Computed values

Q: What does DFT (r2SCAN) give for Y2Au5Ga3 [Cmc2_1, No. 36]?
A: The E_form is -0.65 eV/atom.

Task: estimate the DFT (r2SCAN) result for La12Ir5Pt2 [C2/m].
Answer: E_form -0.73 eV/atom

Q: What does r2SCAN+rVV10 give for C7H8ClNO6 [P-1, No. 2]?
A: The E_form is -0.32 eV/atom.

Q: What does r2SCAN+rVV10 give for AuIn2Se [Cmc2_1, No. 36]?
A: The E_form is -0.41 eV/atom.

Q: What does DFT (r2SCAN) give for AuGa5 [C2/m, No. 12]?
A: The E_form is 0.00 eV/atom.

Task: estimate the r2SCAN+rVV10 result for Ga2GeTe4 [I-42m, No. 121].
Answer: E_form -0.16 eV/atom

Q: What does r2SCAN+rVV10 give for BaCdSbCl [P4/nmm]?
A: The E_form is -1.55 eV/atom.

Task: estimate the r2SCAN+rVV10 result for Li2UAt6 [P-31m, No. 162].
Answer: E_form -0.98 eV/atom

Q: What does r2SCAN+rVV10 give for TaBr4F6 [P2_1/c, No. 14]?
A: The E_form is -2.04 eV/atom.

Q: What does DFT (r2SCAN) give for Sc4Pd2Zn5 [P2/m]?
A: The E_form is -0.48 eV/atom.

Task: estimate the DFT (r2SCAN) result for InTa4Se8 [F-43m].
Answer: E_form -0.87 eV/atom

Task: estimate the r2SCAN+rVV10 result for C12H12BIN8Pb [P-1, No. 2].
Answer: E_form -0.12 eV/atom

Task: estimate the DFT (r2SCAN) result for TaNi12Sn3 [P4/mmm, No. 123].
Answer: E_form -0.19 eV/atom

Task: estimate the r2SCAN+rVV10 result for CaNiBi2 [P4/nmm, No. 129].
Answer: E_form -0.42 eV/atom

Q: What does DFT (r2SCAN) give for Eu2RuH6 [Fm-3m, No. 225]?
A: The E_form is -0.68 eV/atom.

Q: What does DFT (r2SCAN) give for CoRu2Ir3 [P2_1/m, No. 11]?
A: The E_form is 0.03 eV/atom.